Computed values

Calculations on Ni substituting for Al (11-fold site) in delta-Pd2Al3 (P-3m1) (1 in 27) with r²SCAN-L (remark: doubtful: it includes the strain energy of another functional's geometry) yield a substitution energy E_sub of 1.51 eV. With BEEF-vdW, we obtain for a Li_Cu center in RuCu3Al8 (Pm-3m) (1 in 6) a density of electronic states g(E) within roughly 0.4 eV on either side of the Fermi level of 0.428 states/eV per atom.